## β-Ga2O3 (C2/m), vacancy on O's site, threefold (two octahedral Ga neighbors) O site, charge +2, no free-carrier scattering, 1e20 defects/cm³, averaged over directions
r2SCAN + T-matrix and Boltzmann transport results
remark: this method missed its lab check on dopants that give free carriers; the defect's scattering is probably a little low; a lower structure may have been missed; this charge state may not be the stable one
lattice thermal conductivity at 300 K (free paths limited by boundaries to 20 nm): 4.82 W/(m K)
lattice thermal conductivity at 300 K (free paths limited by boundaries to 100 nm): 7.08 W/(m K)
lattice thermal conductivity at 300 K (free paths limited by boundaries to 1000 nm): 10.2 W/(m K)

## amorphous In2O3 with one O atom replaced by Cl, at an O site originally bonded to In at 2.09 Å, In at 2.14 Å, In at 2.17 Å
HSE06 results
remark: a learned potential made the glass; not checked against measurements; one site in one model
reaction energy of filling the O vacancy (negative if favourable) (from ½Cl2, charge +2 when empty and +1 when filled, Fermi level at the conduction band minimum): -0.72 eV

## methylated a-SiO2 slab modeling SiOCH, bearing 2.8 Si-CH3 groups and 1.4 OH groups per nm², SiH4 adsorbed, 1.45 nm² cell
r2SCAN+rVV10 results
remark: one patch of a glass that a learned potential made; the slab may have a lower form
shortest distance from the molecule's Si to the surface's O: 3.48 Å
net Bader charge of the adsorbed molecule: 0.01 e

## amorphous indium-gallium oxide (3:1 In:Ga), O atom (bonded to 4 In; 2.58 Å from the defect) at an O vacancy holding one H (charge -1; as H on metal; the missing O was bonded to 2 In and 1 Ga; nearest metals In at 2.0 Å, In at 2.0 Å, In at 3.4 Å, In at 3.4 Å and In at 3.5 Å)
LAK on r2SCAN geometries results
remark: such values missed their lab check; a learned potential made the glass; metals trap two of the electrons, and in HSE06 such forms are almost never as stable as charge +1
quadrupole coupling C_Q of ¹⁷O: -1.76 MHz

## amorphous Si3N4 with 4.3 NH2 and 4.3 NH per nm², reaction N-H* + Hf(NMe2)4 → N-Hf(NMe2)3* + HNMe2 (first ligand exchange), 1.16 nm² cell
r2SCAN+rVV10 results
remark: one patch of a glass that a learned potential made
zero-point correction to the transition-state energy (relative to the separated reactants): -0.10 eV

## free pair of neutral boron and silver atoms, lowest electronic state found, relative to the separate atoms
scalar-relativistic r2SCAN results
remark: not checked against measurements
interaction energy (0.125 Å apart): 10715.0 eV
interaction energy (0.15 Å apart): 7780.8 eV
interaction energy (0.2 Å apart): 4605.3 eV
interaction energy (0.25 Å apart): 2924.0 eV
interaction energy (0.3 Å apart): 1921.7 eV
interaction energy (0.35 Å apart): 1307.9 eV

## free pair of neutral technetium and gold atoms, lowest electronic state found, spin-unrestricted
scalar-relativistic r2SCAN results
expectation value of S² (0.4 Å apart): 6.02
expectation value of S² (0.45 Å apart): 6.00
expectation value of S² (0.5 Å apart): 2.03
expectation value of S² (0.6 Å apart): 2.06
expectation value of S² (0.7 Å apart): 2.06
expectation value of S² (0.8 Å apart): 6.01

## clean GaAs(110), reaction Mg(C5H5)2(g) → MgC5H5* + C5H5* (dissociative adsorption; MgC5H5 goes to the Ga atom and C5H5 to the As atom) at two top atoms that surface each other across a trough (bare Ga and bare As), 1.35 nm² cell
r2SCAN+rVV10 results
remark: not checked against measurements
adsorption energy before reaction (negative if bound): -0.91 eV
reaction energy (from the separated reactants to the product): 0.95 eV

## gas-phase reaction Ir(iPr-amd)(C2H4)2 + NH3 → Ir(NH2)(C2H4)2 + HiPr-amd, iPr-amd: N,N'-diisopropylacetamidinato
ωB97M(2)//PBE0-D3(BJ) results
remark: not checked against measurements
reaction enthalpy at 298 K: 155.4 kJ/mol

## Ge–O bond breaking by NH3(aq) in the oxide of SiGe modeled as a Ge(OH)3-OSiH3 cluster, 3 further explicit waters, etchant at 1 mol/L, associative path
ωB97M-V/C-PCM//B3LYP-D4 results
remark: this method missed its lab check
Gibbs energy of the reactant complex relative to the separated reactants (25 °C): 28.9 kJ/mol
Gibbs energy of the first transition state relative to the separated reactants (Ge-N forms, 25 °C): 31.8 kJ/mol
Gibbs energy of the first intermediate relative to the separated reactants (adduct, 25 °C): 9.5 kJ/mol
Gibbs energy of the second transition state relative to the separated reactants (Ge-O forms, 25 °C): 30.6 kJ/mol
Gibbs energy of the second intermediate relative to the separated reactants (adduct, 25 °C): 28.4 kJ/mol
Gibbs energy of the third transition state relative to the separated reactants (2 H transfers, 25 °C): 63.7 kJ/mol

## aqueous cleavage of the Sn-O bond of Sn(CH3)(OH)2-OSn(OH)2CH3 (a cluster model of a tin-oxo resist) by acetic acid, 3 further explicit waters, etchant at 1 mol/L, a path on which the metal first binds the new group
ωB97M-V/C-PCM//B3LYP-D4 results
remark: this method missed its lab check; the change with temperature is unreliable; rough, as its top isn't a saddle; the metal has fewer neighbors than in many solids, so may react far more easily than its film; the metal may hold too few waters; ωB97M-V's barriers on metals are below measured ones; forms with a further bridge, which can be much lower, were left out
log10 of the Eyring rate per bond in s⁻¹ (80 °C, 1 mol/L of etchant): 9.7

## ferroelectric LiTaO3 (R3c), W on Li's site
HSE06 results
remark: a further charge may be stable
highest stable charge: 5 e
lowest stable charge: -1 e

## otherwise H-covered Si(110), band of the symmetric Si-H stretch of SiH3 bonded to Ge (one mode per cell) at the reacting site before the step SiH3* → SiH* + H2(g) (at two bonded surface atoms (Ge-SiH3 and Ge-H)), 1.3 nm² cell
rev-vdW-DF2 results
remark: not checked against measurements
infrared intensity (per cell, field normal to the surface): 31 km/mol

## OH⁻ formation from HONO by gas-phase DEA with loss of neutral NO, parent molecule: nitrous acid
B2GP-PLYP-D3(BJ)//ωB97X-D3(BJ) results
remark: not checked against measurements
thermochemical threshold energy at 0 K: 0.18 eV

## perovskite CaTiO3 with 2 Zr for Ti in 8 formula units, one quasi-random cell, stress-free, space group P1, pseudocubic axes a ≤ b ≤ c, single domain at 0 K and fixed strain
PBEsol results
remark: the same calculation in r2SCAN+rVV10 missed its lab check; a very soft mode makes the permittivity uncertain along one axis; functionals give different space groups; the cell is polar, so this may be a frozen ferroelectric's response; r2SCAN+rVV10 overestimates undoped CaTiO3's permittivity
mean static permittivity: 223
static permittivity along a: 488
static permittivity along b: 88.2
static permittivity along c: 93.4

## an isolated pair of neutral Ga and Rb atoms, lowest electronic state found, relative to the separate atoms
scalar-relativistic LDA results
remark: not checked against measurements
interaction energy (0.6 Å apart): 1037.4 eV
interaction energy (0.7 Å apart): 574.2 eV
interaction energy (0.8 Å apart): 333.5 eV
interaction energy (0.9 Å apart): 205.5 eV
interaction energy (1 Å apart): 132.5 eV
interaction energy (1.1 Å apart): 87.85 eV

## non-crystalline In–Ga–Zn oxide with [In]:[Ga]:[Zn] = 1:3:6, defect-free
HSE06 ΔSCF on r2SCAN geometries results
remark: such values missed their lab check; a learned potential made the glass
change in the mean binding-energy difference O 1s less In 3d (relative to crystalline In2O3, highest of 4 quenched samples): 0.33 eV
scatter (1σ) of the change in the mean binding-energy difference O 1s less In 3d (over 4 quenched samples): 0.13 eV
change in the mean binding-energy difference O 1s less Zn 2p (relative to crystalline ZnO, mean over 4 quenched samples): -0.21 eV
change in the mean binding-energy difference O 1s less Zn 2p (relative to crystalline ZnO, lowest of 4 quenched samples): -0.22 eV
change in the mean binding-energy difference O 1s less Zn 2p (relative to crystalline ZnO, highest of 4 quenched samples): -0.20 eV
scatter (1σ) of the change in the mean binding-energy difference O 1s less Zn 2p (over 4 quenched samples): 0.01 eV

## amorphous indium-zinc oxide (5:1 In:Zn), O atom (bonded to 3 In and 1 Zn at 2.05 to 2.30 Å), defect-free, quenched sample 1
r2SCAN with semicore states results
remark: such values missed their lab check; a learned potential made the glass
quadrupole coupling C_Q of ¹⁷O: 2.90 MHz

## O vacancy near the nitrided SiO2/4H-SiC interface (polar faces), 0.4 Å into the amorphous SiO2 from interface 1, the Si face, (0001), of 4H-SiC against nitrided SiO2, total charge 0, reaction: Si-Si + H2O → Si-OH + H-Si
HSE06 + transition-state theory with a kT/h prefactor results
remark: one path at one site in one model; may include a change elsewhere in the stack; not checked against measurements
log10 of the zero-point-corrected forward rate per second (at 125 °C): 1.5
log10 of the zero-point-corrected forward rate per second (at 400 °C): 6.4
log10 of the zero-point-corrected reverse rate per second (at 125 °C): -10.0
log10 of the zero-point-corrected reverse rate per second (at 400 °C): -0.4

## free pair of neutral scandium and osmium atoms, lowest electronic state found, classical scattering by the repulsive part of the potential, by centre-of-mass energy
scalar-relativistic PBE0 results
remark: not checked against measurements
momentum-transfer cross section (at 100 eV): 3.95 Å²
momentum-transfer cross section (at 300 eV): 2.61 Å²
momentum-transfer cross section (at 1000 eV): 1.50 Å²
momentum-transfer cross section (at 3000 eV): 0.798 Å²

## C2H5SH* on an otherwise adsorbate-free Ni(111) facet, coverage 1.20 per nm², reacted: split into C2H5S (on Ni) and H (on Ni), 1 S-H bond opened
r2SCAN+rVV10 results
remark: this method missed its lab check; other products may be lower
reactive adsorption energy from the gas (negative if exothermic): -2.55 eV

## rutile-structured TiO2 with W-for-Ti and N-for-O substitutions (1 and 2, respectively, per 8-f.u. supercell), lowest arrangement found, stress-free, space group Cm, the ideal rutile cell's axes a ≤ b, single domain at 0 K and fixed strain
LDA results
remark: the same calculation in r2SCAN+rVV10 missed its lab check; the cell is polar, so this may be a frozen ferroelectric's response; undoped rutile TiO2 comes out much too soft
mean static permittivity: 217
static permittivity along a: 224
static permittivity along b: 224
static permittivity along c: 204

## gas-phase DEA reaction InBr3(C2H4) + e⁻ → InBr2(C2H4)⁻ + Br
ωB97M-V//ωB97X-D3(BJ) results
remark: not checked against measurements
thermochemical threshold energy at 0 K: 0.17 eV

## disilicon dinitride oxide (Si2N2O) (Cmc2_1), H(i), in the lowest form on its migration path
PBEsol results
remark: a rival form or path lies close; not checked against measurements
lowest principal value of the elastic dipole (positive if it expands the crystal) (charge +1, Fermi level at the valence band top): -5.3 eV
middle principal value of the elastic dipole (positive if it expands the crystal) (charge +1, Fermi level at the valence band top): -3.6 eV
highest principal value of the elastic dipole (positive if it expands the crystal) (charge +1, Fermi level at the valence band top): -2.5 eV

## a-SiCN:H with 39 at.% H (modeled as Si36N22C28H54), reaction Si-H + H2S → Si-SH + H2 of one molecule with one Si-H bond, at one 1.5 Å bond picked for a low product, with the attacked Si bonded to 1 H, 1 N and 2 C, and the leaving H to 1 Si
rev-vdW-DF2 on r2SCAN+rVV10 geometries results
remark: barely checked against measurements; the glass is a bond-switching model; probably about 0.2 eV too low, to judge by coupled cluster on molecules
transition-state energy (relative to the free gas and the empty glass): 1.65 eV
activation barrier (from the molecule's lowest state beside the bond): 2.09 eV

## gaseous CoOBr2, name: dibromooxocobalt
ωB97X-D3(BJ) results
Hirshfeld charge on the Co atom: 0.35 e
Hirshfeld charge on the O atom: -0.14 e
Hirshfeld charge on each Br atom: -0.11 e
Hirshfeld spin population on the Co atom: 1.96
Hirshfeld spin population on the O atom: 0.79
Hirshfeld spin population on each Br atom: 0.12

## strained Si0.5Ge0.5(001)-(2×1):H, lattice-matched in plane to Si (strain −2.0%), reaction Si2H6(g) + H* → SiH3* + SiH4(g) (exchange with a surface group; the molecule's Si atom gives one of its own H atoms to the leaving group, and takes the surface's) at a surface Si atom, 2.36 nm² cell
r2SCAN+rVV10 results
remark: not checked against measurements; one random arrangement of the alloy
adsorption energy before reaction (negative if bound): -0.35 eV
reaction energy (from the separated reactants to the separated products): -0.30 eV
reaction energy (from the separated reactants to the adsorbed products, before desorption): -0.45 eV
desorption energy of the gaseous product: 0.15 eV

## layer of (100)-oriented o-Hf0.5Zr0.5O2 with an amorphous SiO2 underlayer, O atom (bonded to 1 Si at 1.70 Å, 1 Zr at 2.06 Å and 1 Hf at 2.20 Å; 2.2 Å from the defect's centre; 0.1 Å into the amorphous SiO2 from the interface) at an O vacancy (charge -2; 0.3 Å into the orthorhombic Hf0.5Zr0.5O2 from the interface) in a stack
HSE06 results
remark: one small model of the interface; the alloy is an ordered stand-in
intrinsic-atomic-orbital (IAO) charge of O (ground state): -0.83 e

## gas-phase reaction LiF → Li + F
PBE0-D3(BJ) results
Li-F distance to the leaving ligand in the reactant: 1.568 Å
total Wiberg-Mayer bond order to the leaving ligand: 0.18
relaxed force constant of the bond that breaks: 246 N/m
Bader charge on the leaving ligand in the reactant: -0.92 e
electronic dissociation energy to unrelaxed fragments: 547 kJ/mol

## non-crystalline In–Ga–Zn oxide with [In]:[Ga]:[Zn] = 5:1:3, O atom (bonded to 2 In, 1 Ga and 1 Zn at 1.85 to 2.37 Å), defect-free, quenched sample 1
LAK on r2SCAN geometries results
remark: such values missed their lab check; a learned potential made the glass; the sign means little, as η is near 1
quadrupole coupling C_Q of ¹⁷O: -1.05 MHz

## polar orthorhombic (Pca21) Hf0.5Zr0.5O2 with Ga on 12.5% of the cation sites and compensating vacancies on 3.12% of the O sites, stress-free, one quasi-random Hf14Zr14Ga4O62 cell, single domain, axis 1 the long one and 3 along the polarization as counted from fluorite
PBEsol results
remark: not checked against measurements
piezoelectric constant d33: -2.1 pm/V
piezoelectric constant d31: -2.6 pm/V
piezoelectric constant d32: -3.0 pm/V
piezoelectric constant d15: -2.0 pm/V
piezoelectric constant d24: 9.5 pm/V
piezoelectric constant d33,f of a clamped film (along c): -3.86 pm/V

## the Σ13 (320)[001] symmetric tilt grain boundary in fcc Al
r²SCAN results
remark: not checked against measurements
work of separation: 1.71 J/m²